{"compound": "initially adsorbate-free Ru(101̄0) slab with O added at an areal density of 4.4 nm⁻²", "system": "recoil ejection of O from the surface, O recoil perpendicular to and away from the surface, outermost site, 3 O–Ru surface bonds, cell area 0.92 nm², 0 K", "method": "r²SCAN", "average O-Ru bond length to the surface before the kick [Å]": 2.01, "initial Bader charge of the O recoil atom [e]": -0.84, "pre-recoil average Bader net charge of the ruthenium atoms bonded to it [e]": 0.26}